Simulation summary

| crystal | symmetry | case | functional | remark | result |
|---|---|---|---|---|---|
| zinc-blende gallium arsenide | - | gallium-on-arsenic antisite defect (Ga$_\text{As}$), most stable geometry for each charge state | hybrid DFT (HSE06) | the spin is unsure; it may have changed its form | E$_{f}$(ε) − E$_{f}$(0) for charge state q = 0, biaxial strain ε = -2% in the (001) plane, most favorable orientation -58 meV |
| zinc-blende ZnS | No. 216 | aluminum–hydrogen complex (Al$_\text{Zn}$–H$_\text{i}$), most stable geometry for each charge state | hybrid DFT (HSE06) | the pair may not be bound; it may have changed its form; not checked against measurements | formation energy shift for q = +2 at E$_{F}$ = E$_{V}$ under -2% in-plane biaxial strain on (001), energetically preferred orientation 217 meV |
| diamond cubic silicon | No. 227 | zinc–fluorine complex (Zn$_\text{Si}$–F$_\text{i}$), most stable geometry for each charge state | hybrid DFT (HSE06) | it may have changed its form | formation energy shift for q = -1 at E$_{F}$ = E$_{V}$ under -2% in-plane biaxial strain on (001), energetically preferred orientation 117 meV |